DFT results

At the r2SCAN+rVV10 level, bis(cyclopentadienyl)cobalt adsorbed on a full inhibitor layer of acetic acid (bound by AcOH → C2H3O2* + ½ H2; 7.6 per nm²) on clean Ru(0001) surface (surface cell area 1.57 nm²) shows a shortest distance from the molecule's C to an inhibitor's H of 2.82 Å, a vertical distance of the precursor's Co above the undisturbed layer's highest heavy atom of 4.7 Å and a total Bader charge of the adsorbed molecule of 0.04 e. According to r2SCAN+rVV10, bis(ethylcyclopentadienyl)ruthenium adsorbed on a full inhibitor layer of acetone (bound by acetone → C3H5O* + ½ H2; 3.4 per nm²) on bare TiN(100) (1.78 nm² cell) has a shortest distance from the molecule's C to an inhibitor's H of 2.46 Å, a vertical distance of the precursor's Ru above the undisturbed layer's highest heavy atom of 3.0 Å and a total Bader charge of the adsorbed molecule of 0.01 e. According to r2SCAN+rVV10, (2,4-dimethylpentadienyl)(ethylcyclopentadienyl)ruthenium adsorbed on a full inhibitor layer of acetic acid (bound by AcOH → C2H3O2* + ½ H2; 6.7 per nm²) on clean Cu(111) surface (surface cell area 1.48 nm²) has a shortest distance from the molecule's C to an inhibitor's H of 2.70 Å, a vertical distance of the precursor's Ru above the undisturbed layer's highest heavy atom of 4.6 Å and a total Bader charge of the adsorbed molecule of 0.01 e. At the r2SCAN+rVV10 level, bis(ethylcyclopentadienyl)ruthenium adsorbed on a full inhibitor layer of aniline (bound by aniline → C6H6N* + ½ H2; 3.5 per nm²) on W(110)-(2×1)-O (0.5 ML, threefold hollow sites) (surface cell area 1.70 nm²) shows a shortest distance from the molecule's C to an inhibitor's H of 2.64 Å, a vertical distance of the precursor's Ru above the undisturbed layer's highest heavy atom of 3.2 Å and a total Bader charge of the adsorbed molecule of 0.00 e. At the r2SCAN+rVV10 level, tricarbonyl(trimethylenemethane)ruthenium adsorbed on a full inhibitor layer of ethanol (bound by EtOH + OH* → C2H5O* + H2O; 5.9 per nm²) on amorphous HfO2 with 6.7 OH/nm² (surface cell area 1.19 nm²) (remark: one patch of a glass that a learned potential made) shows a shortest distance from the molecule's C to an inhibitor's H of 2.65 Å, a vertical distance of the precursor's Ru above the undisturbed layer's highest heavy atom of 0.8 Å and a total Bader charge of the adsorbed molecule of 0.00 e.